In-Ga-O in the amorphous phase (In:Ga at. ratio 1:5), Ga atom (bonded to 4 O; 3.39 Å from the defect) at an O vacancy holding one H (charge -1; as H on metal; the missing O was bonded to 1 In and 2 Ga; nearest metals Ga at 1.9 Å, In at 2.0 Å, Ga at 2.4 Å, Ga at 3.4 Å and Ga at 3.6 Å) by DFT-r2SCAN (remark: such values missed their lab check; a learned potential made the glass; metals trap two of the electrons, and in HSE06 such forms are almost never as stable as charge +1) → ⁷¹Ga quadrupolar coupling constant C_Q 19.0 MHz, η (EFG) 0.16
the reaction TiCl4* + SiI3* → TiCl3* + SiClI3* on Si-terminated C54-TiSi2(111) by RPBE//rev-vdW-DF2 (remark: this method puts whole depositions too far uphill) → reaction energy with each species adsorbed separately 0.31 eV